Simulation summary

According to mBJ, Sr$_2$SiCO$_6$ [R32, no. 155] has a calculated E$_{gap}$ of 6.1 eV.
According to PBEsol, LiV$_2$O$_4$ [Fd$\bar{3}$m, no. 227] ((001) in-plane biaxial strain of -1.5%) has a calculated E$_{gap}$ of 0.0 eV.
According to PBE, HfZr2SnO8 [I-4] has a calculated E$_{gap}$ of 3.8 eV.
According to mBJ, Ge$_2$N$_2$O [Cmc2$_1$, no. 36] has a calculated E$_{gap}$ of 4.0 eV.